Simulation summary

| Formula | System | Functional | Remark | Gallium-71 quadrupolar coupling C_Q [MHz] | η_Q |
|---|---|---|---|---|---|
| InGaZnO₄ in the amorphous phase | Ga atom (bonded to 6 O; to 5 O without the defect; 3.61 Å from the defect) at an O vacancy (charge 0; the missing O was bonded to 3 In and 1 Zn; nearest metals In at 1.5 Å, In at 2.0 Å, In at 2.4 Å, Zn at 2.5 Å and Zn at 3.1 Å) | r²SCAN | such values missed their lab check; a learned potential made the glass | -23.1 | 0.03 |